First-principles data

Within PBEsol, V_Hf (q = 0) (site 1 of 2) in Hf₃ZrO₈ (space group Amm2) (24-atom supercell, referenced to the pure elements) is found to have an E_form of 17.2 eV. Within LDA, Cᵢ (q = 0) in rhombohedral Al₄C₃ (supercell of 28 atoms, under carbon-rich conditions) is found to have an E_form of 3.6 eV. Ge_As (q = 0) in Ge₃As₄ (space group P4̄3m) (supercell of 28 atoms, under germanium-rich conditions) was studied in LDA, where its E_form equals 0.7 eV. Within PBE, V_Si (q = 0) (site 5 of 5) in W₄Ge₃Si₅ (space group Pm) (24-atom supercell, referenced to the pure elements) (remark: doubtful: it includes the strain energy of another functional's geometry) is found to have an E_form of 2.0 eV. As_Bi (q = 0) in InGaAsBi (space group R3m) (28-atom supercell, referenced to the pure elements) was studied in PW91 (remark: doubtful: it includes the strain energy of another functional's geometry), where its E_form equals -0.6 eV. Within PBEsol, a neutral Zn vacancy (site 3 of 3) in Zn5S3Te2 (space group C2) (40-atom cell, from the pure elements) is found to have an E_form of 2.5 eV. A neutral Ba vacancy in Ba2TiSnO6 (space group Fm-3m) (30-atom cell, from the pure elements) was studied in SevenNet-0+D3(BJ) (machine-learned potential), where its E_form equals 9.0 eV. A neutral Ru vacancy in RuCuAl4 (space group P4/mmm) (24-atom cell, from the pure elements) was studied in PBEsol, where its E_form equals 2.5 eV. Within PBE, a neutral Sc vacancy (site 2 of 2) in GeSc4Te7 (space group P-3m1) (36-atom cell, from the pure elements) (remark: doubtful) is found to have an E_form of 4.3 eV. Within PBEsol, Oᵢ (q = 0) in SrAu₂O₄ (space group I4₁/a) (28-atom supercell, referenced to the pure elements) is found to have an E_form of 1.4 eV. Within RPBE, Nb_W (q = 0) in NbWO₄ (space group Cmmm) (24-atom supercell, referenced to the pure elements) (remark: doubtful: it includes the strain energy of another functional's geometry) is found to have an E_form of -1.9 eV. Within r²SCAN+rVV10, a neutral As-on-Ga antisite (site 3 of 3) in Ga5AlAs6 (space group R3) (48-atom cell, from the pure elements) (remark: doubtful: it includes the strain energy of another functional's geometry) is found to have an E_form of 2.1 eV.